r2SCAN run on KAg3ZrSe3S (R3m) finished: m_e* = 0.30 m₀
rMS-RPBEl run on Ir6Al2B(1 1 1) surface (Fm-3m), slab thickness = 18.1 Å finished: N(E) within ~0.2 eV of E_F = 0.635 states/eV per atom
PET-OMat-S (machine-learned potential) run on Ti3TaAl2C2 (P3m1) finished: cell volume per atom = 14.1 A^3/atom
PET-OMAD-S (machine-learned potential) run on SrLa2Ir6Si6 (Fmmm) finished: B_0 = 143 GPa
HSE06 run on SrCa2Te3 (Immm), (001) surface, 20.4 Å film finished: E_vac − E_VBM = 4.85 eV
r2SCAN+rVV10 run on HfNi3Zn2 (P-3m1), cadmium on the zinc site (CdZn) (next to 3 Hf, 8 Ni and 3 Zn), 1/12 substitution finished: N(E) within ~0.4 eV of E_F = 0.572 states/eV per atom
PBEsol run on Zr4Au4AlGa3 (P-43m) finished: harmonic average of the effective mass of holes over crystal directions = 0.271 m₀, arithmetic mean of the Voigt and Reuss shear moduli = 53.80 GPa, E_Hill = 141.8 GPa, largest normal-mode wavenumber at the simulation cell's Brillouin-zone center = 288.1 1/cm, formation energy referenced to the F-43m phases of ZrAuGa and ZrAuAl = -0.101 meV per atom, Poisson's ratio ν_H in the Hill approximation = 0.318
optB88-vdW run on cubic hafnium pyrovanadate (Pa-3) (remark: doubtful: it includes the strain energy of another functional's geometry) finished: enthalpy of formation = -2.94 eV atom⁻¹
r2SCAN+D3(BJ) run on Ca4H2F2Br3Cl (Fmm2) finished: harmonic average of the effective mass of holes over crystal directions = 1.423 m₀, arithmetic mean of the Voigt and Reuss shear moduli = 21.81 GPa, E_Hill = 52.99 GPa, formation energy referenced to the P-4m2 phases of Ca2HFBr2 and Ca2HFCl2 = 5.765 meV per atom, Poisson's ratio ν_H in the Hill approximation = 0.215
AM05 run on HfTa2Nb3N6 (P-6m2), neutral native nitrogen interstitial (N_i), 48 atoms per supercell finished: N(E) within ~0.4 eV of E_F = 0.226 states/eV per atom
r2SCAN run on CrRu2Zn(1 1 0) surface (P4/mmm), slab thickness = 6.1 Å finished: work function φ = 4.81 eV
HSE06 run on aluminum niobate(0 1 0) surface (P21212), slab thickness = 9.9 Å finished: computed band gap E_g = 3.97 eV